Calculated properties

Q: What does HSE06 give for W on Hf's site next to Y on Zr's site in HfZrO4 in Pc (an ordered alloy, in its lowest form at each charge) (remark: it may have changed its form; not checked against measurements)?
A: The change in formation energy at +2% biaxial strain in the (001) plane (charge +1, Fermi level at the valence band top) is -259 meV.

Q: What does HSE06 give for the Mg_Ga–Ca_Ga center in monoclinic Ga2O3 (most favourable atomic arrangement for each defect charge) (remark: the pair may not be bound; the supercell may bias an open shell's anisotropy; a charge isn't stable at this strain; not checked against measurements)?
A: The change in formation energy at +2% biaxial strain in the (001) plane (charge -1, Fermi level at the valence band top) is -728 meV.